Simulation summary

Task: estimate the r²SCAN+U result for orthorhombic NaV2F6 [Pmn21].
Answer: total magnetic moment per atom 0.56 μB/atom

Q: What does r²SCAN+rVV10 give for Mn2O3F [Amm2]?
A: The total magnetic moment per atom is 0.00 μB/atom.

Task: estimate the r2SCAN result for orthorhombic Bi2O2(CN2) [Fmmm].
Answer: total magnetic moment per atom 0.00 μB/atom

Task: estimate the r2SCAN result for Cs3Nb4S8 [P-6].
Answer: total magnetic moment per atom 0.00 μB/atom

Q: What does r²SCAN+rVV10 give for trigonal CsLuF4 [P-3m1]?
A: The total magnetic moment per atom is 0.00 μB/atom.

Task: estimate the r²SCAN+D4 result for HgBr [I4/mmm].
Answer: total magnetic moment per atom 0.00 μB/atom

Q: What does r²SCAN+U give for orthorhombic MnScTiO4 [Imma]?
A: The total magnetic moment per atom is 0.00 μB/atom.

Q: What does PBEsol give for trigonal TlNb2CTe2 [P-3m1]?
A: The total magnetic moment per atom is 0.00 μB/atom.

Task: estimate the r2SCAN result for tetragonal FeW2O6 [P42/mnm].
Answer: total magnetic moment per atom 0.00 μB/atom

Q: What does r2SCAN give for rhombohedral Ti4WC5 [R-3m]?
A: The total magnetic moment per atom is 0.00 μB/atom.

Task: estimate the PBE result for cubic Ta3N4 [I-43d].
Answer: total magnetic moment per atom 0.00 μB/atom

Q: What does r²SCAN+rVV10 give for tetragonal NbOS [P4/nmm]?
A: The total magnetic moment per atom is 0.00 μB/atom.

Task: estimate the r2SCAN result for tetragonal VSiAs [P4/nmm].
Answer: total magnetic moment per atom 0.00 μB/atom

Task: estimate the r2SCAN result for orthorhombic Li4MgO3 [C2221].
Answer: total magnetic moment per atom 0.00 μB/atom

Task: estimate the r²SCAN+rVV10 result for Y3Mn4ZnAl [C2/m].
Answer: total magnetic moment per atom 0.74 μB/atom

Q: What does r2SCAN give for tetragonal ZrTi4Zn2 [I4/mmm]?
A: The total magnetic moment per atom is 0.00 μB/atom.

Task: estimate the r²SCAN+rVV10 result for monoclinic CsRbO [C2/m].
Answer: total magnetic moment per atom 0.00 μB/atom

Task: estimate the r2SCAN result for CaNi3Si2 [P6/mmm].
Answer: total magnetic moment per atom 0.00 μB/atom

Task: estimate the r2SCAN result for Sr5CdPb3 [P63/mcm].
Answer: total magnetic moment per atom 0.09 μB/atom

Q: What does r2SCAN give for tetragonal Ti3Mo2S2 [I4/mmm]?
A: The total magnetic moment per atom is 0.00 μB/atom.

Task: estimate the r2SCAN result for orthorhombic lithium manganate(V) (Li3MnO4) [Pmn21] (remark: the magnetic order is undecided).
Answer: total magnetic moment per atom 0.00 μB/atom

Task: estimate the vdW-DF-cx result for BiO2 [C2/c].
Answer: total magnetic moment per atom 0.00 μB/atom

Task: estimate the r2SCAN result for rhombohedral AgCr2S4 [R3m] (remark: the magnetic order is undecided).
Answer: total magnetic moment per atom 0.72 μB/atom

Q: What does r2SCAN give for orthorhombic indium niobate (InNbO4) [Pnc2]?
A: The total magnetic moment per atom is 0.00 μB/atom.